Q: What does RPBE on r²SCAN geometries give for N-site Ni (Ni_N) in NbN (space group P6̄m2, No. 187) (remark: not checked against measurements)?
A: The solution energy of Ni relative to bulk Ni and N₂ is 6.48 eV.

Q: What does PBEsol on r²SCAN geometries give for Cr on Nb's site in NbC (space group Fm-3m) (remark: not checked against measurements; the ideal crystal is unstable in this method)?
A: The solution energy of Cr relative to bulk Cr and bulk Nb is 2.02 eV.

Q: What does PBEsol on r²SCAN geometries give for interstitial Mn in ZrSi2 (space group Cmcm) (remark: not checked against measurements)?
A: The solution energy of Mn relative to bulk Mn is -0.59 eV.

Q: What does RPBE on r²SCAN geometries give for Si-site Ru (Ru_Si) in NiSi₂ (space group Fm3̄m, No. 225) (remark: not checked against measurements)?
A: The solution energy of Ru relative to bulk Ru and bulk Si is 0.16 eV.

Q: What does r²SCAN+rVV10 on r²SCAN geometries give for interstitial Ni in amorphous GeSe (charge state +2, EF at midgap, averaged over the lowest-energy site of each cell) (remark: not checked against measurements; a learned potential made the glass)?
A: The solution energy referenced to bulk Ni is 0.10 eV and the solution energy relative to a free Ni atom is -4.75 eV.

Task: estimate the RPBE on r²SCAN geometries result for vanadium-site Li (Li_V) in V₂AlC (space group P6₃/mmc, No. 194) (remark: not checked against measurements).
Answer: solution energy of Li relative to bulk Li and bulk V 1.84 eV

Q: What does r2SCAN meta-GGA give for N-site Bi (Bi_N) in WN (space group Pm3̄m, No. 221) (chemical-potential range limited by precipitation of the pure elements or by vacancies forming spontaneously, without other compounds as competing phases) (remark: not checked against measurements)?
A: The heat of solution of bulk bismuth at the W-rich limit is 8.88 eV and the heat of solution of bulk bismuth at the N-rich limit is 9.84 eV.

Q: What does r²SCAN+rVV10 give for one Xe atom in TiSi₂O₆ in non-crystalline form (lowest-energy solute site in one amorphous cell, centred 3.06 Å from the nearest atom of the solute-free host, minimum solute–host separation r(Xe–O) = 3.22 Å) (remark: not checked against measurements; a learned potential made the glass)?
A: The incorporation energy E_inc (free-gas reference, negative means bound) is -0.25 eV and the zero-point energy (ZPE) contribution to the energy of solution is 0.01 eV.